DFT results

HSE06 gives Nb9VO25 [I-4] a theoretical bandgap energy of 3.5 eV.